Computed values

A magnesium–zirconium defect pair (Mg_{Al}–Zr_{Al}) in 2H-aluminum nitride (charge +1, spin 1/2, about Cs symmetry, nucleus: N with 4 Al at 1.89 Å, 2.89 Å from the atom with the most spin, mean of 2 alike) was studied in DFT-HSE06, where its ¹⁴N isotropic hyperfine coupling constant equals 2.66 MHz, its ¹⁴N anisotropic hyperfine constant b (A∥ = a + 2b) equals 3.42 MHz, its C_Q(¹⁴N) equals 0.40 MHz, its asymmetry parameter η equals 0.17, its spin density integrated over the atom's Voronoi cell equals 0.060 electrons and its net s-electron spin within the atom's projector augmented-wave sphere equals 0.002 electrons.

C on B's site next to C on N's site in h-BN (P63/mmc) (at the measured lattice, charge +1, spin 1/2, about C2v symmetry, nucleus: N with 3 B at 1.43 to 1.46 Å, 4.28 Å from the atom with the most spin) was studied in PBEsol on HSE06 geometries, where its ¹⁴N isotropic hyperfine coupling constant equals 0.70 MHz, its ¹⁴N anisotropic hyperfine constant b (A∥ = a + 2b) equals 1.54 MHz, its C_Q(¹⁴N) equals 0.46 MHz and its spin density integrated over the atom's Voronoi cell equals 0.030 electrons.

Within DFT-HSE06, As on N's site next to Li on Ga's site in wurtzite GaN (P63mc) (charge -1, spin 1/2, about C3v symmetry, nucleus: N with 3 Ga at 1.89 to 1.90 Å and 1 Li at 1.96 Å, 3.05 Å from the atom with the most spin, mean of 3 alike) is found to have a ¹⁴N isotropic hyperfine coupling constant of 14.1 MHz, a ¹⁴N anisotropic hyperfine constant b (A∥ = a + 2b) of 4.45 MHz, a C_Q(¹⁴N) of -1.83 MHz, an asymmetry parameter η of 0.21, a spin density integrated over the atom's Voronoi cell of 0.087 electrons and a net s-electron spin within the atom's projector augmented-wave sphere of 0.006 electrons.